compound  space group  system  functional  remark  result  observed
As4 Be1 Ge2 Sn1  I-42m, No. 121  -  optPBE-vdW  -  cell volume per atom 24.9 Å³ per atom  -
Ag5 Cu3  I4mm, No. 107  uniaxial [100] strain of -3%  DFT (PBEsol)  -  electronic density of states near the Fermi level (within about 0.2 eV) 0.255 states/eV per atom; E_strain 3.171 meV per atom; applied uniaxial stress (σ > 0 for tension) -2.162 GPa  -
Al1 La1 O6 Sc1 Y1  R3, No. 146  -  GW (G0W0@PBE)  -  theoretical direct gap Eg,dir 6.365 eV  -
ordered Ga0.8Al0.2P0.4As0.6  Imm2, No. 44  +1.2% (010) biaxial strain  r2SCAN meta-GGA  doubtful  extinction coefficient k at 589 nm 0.183  -
Ba1 K2 Mn1 O8 V2  P-3m1, No. 164  -  AM05+U  -  highest spin magnetic moment among all atomic sites 4.581 μB  -
Al4 V1  I4/m, No. 87  -  DFT (PBEsol)  -  electronic density of states near the Fermi level (within about 0.2 eV) 0.629 states/eV per atom  -
Bi3 Li4 Sb1 Sr4  I4mm, No. 107  ε = +1.5% along [100], all other strain components zero  MVS  -  theoretical E_gap 1.39 eV  -
ordered Cd0.25Mg0.5Zn0.25S  P3m1, No. 156  20% unlike-species pairs, P3m1 ordering  HSE06 hybrid DFT  -  theoretical E_gap 3.04 eV  -
Ag1 Al2 La1 Pt2  P-3m1, No. 164  -  r2SCAN meta-GGA  -  cell volume per atom 19.3 Å³ per atom  -
cesium tetrafluoroaurate  P4/mmm, No. 123  -  SCAN  -  theoretical E_gap 0.00 eV  -
H7 N1 Pb2 S1  Cc, No. 9  -  r²SCAN+rVV10  -  hole effective mass (harmonic mean over directions) 0.821 m_e  -
21R-silicon carbide  -  shear strain of +2.25% between the [1-100] and [0001] directions  GFN1-xTB (tight binding)  doubtful  me* 0.60 m_e  unstrained SiC (phase not stated): electron mass 0.6 m_e
C16H24F4CuN2  C2, No. 5  -  optB86b-vdW+U  -  net magnetization 0.02 μB/atom  -
plutonium sesquioxide  P-3m1, No. 164  -  DFT (PBEsol)  doubtful  theoretical E_gap 0.00 eV  -
Ni6Cu5Al  Immm  +2% uniaxial strain along [010]  r2SCAN meta-GGA  -  cell volume per atom 11.0 Å³ per atom  -
Cr2NiZn  P4/mmm  -  HSE03  -  theoretical E_gap 0.00 eV  -
Li3 O4 U1  Pmmm, No. 47  -  HSE06 hybrid DFT  -  net magnetization 0.12 μB/atom  -
ordered HgS0.25Te0.75  P-43m, No. 215  -  SOGGA11-X  -  theoretical direct gap Eg,dir 1.318 eV  -
F6 Na1 W1  Fm-3m, No. 225  -  PET-OMat-S (machine-learned potential)  without LO-TO splitting  highest optical phonon frequency at Γ 647 cm^-1  -
ilmenite-type nickel titanate  -  -  PBEsol+SOC  -  highest spin magnetic moment among all atomic sites 1.512 μB; largest magnitude of the atomic orbital moment μL 0.149 μB  ordered moment 2.3 μB (for Ni, neutron diffraction)
Al2 Cu2 Hf2 Ir1 Pt1  P-4m2, No. 115  at the lattice parameters of Ti2IrPtCu2Al2  DFT (PBEsol)  -  theoretical E_gap 0.00 eV  -
Ag1 Te2 Zn1  I-42d, No. 122  -  HSE06 hybrid DFT  -  electronic density of states near the Fermi level (within about 0.2 eV) 0.573 states/eV per atom  -
In4 N1 P2 Sb1  P3m1, No. 156  40% unlike-species pairs, P3m1 ordering  HSE06 hybrid DFT  -  electronic density of states near the Fermi level (within about 0.4 eV) 0.080 states/eV per atom  -
Al2 Co7  P-3m1, No. 164  alternating spin-up and spin-down (11-20) planes  DFT (PBEsol)  -  net magnetization 0.00 μB/atom  -
Sc4N2Te3  Pnma  -3% uniaxial strain along [100]  HSE06 hybrid DFT  -  cell volume per atom 22.2 Å³ per atom  -
Fe1 O6 Sr2 Ta1  P4/mmm, No. 123  +1% (001) biaxial strain  r2SCAN meta-GGA  -  net magnetization 0.47 μB/atom  -
Li3 Mg1 Pt4 Zn4  Cm, No. 8  -  DFT-LDA  doubtful: it includes the strain energy of another functional's geometry  formation energy from the elements -0.55 eV/atom  -
Al1 Co2 Si2  P-3m1, No. 164  -  DFT (PBEsol)  -  electronic density of states near the Fermi level (within about 0.2 eV) 0.294 states/eV per atom  -
Ga2AlN2As  Imm2  -  r2SCAN meta-GGA  -  formation energy from the elements -0.49 eV/atom  -
Co1 Lu1  R-3m, No. 166  -  r2SCAN meta-GGA  -  formation energy from the elements 0.27 eV/atom  -
K2 P1 Rb1  P4/mmm, No. 123  33% unlike-species pairs, P4/mmm ordering  DFT (PBEsol)  -  cell volume per atom 46.8 Å³ per atom  -
V7Mo2  C2/m  +0.75% biaxial strain in the (100) plane  r2SCAN meta-GGA  -  cell length a 9.459 Å; unit cell dimension b 3.051 Å; cell parameter along the c axis 9.140 Å; volumetric mass density 7.275 g/cm3; average nearest-neighbor distance ⟨dNN⟩ 2.596 Å; shortest center-to-vertex distance in the Mo coordination polyhedron 2.582 Å  -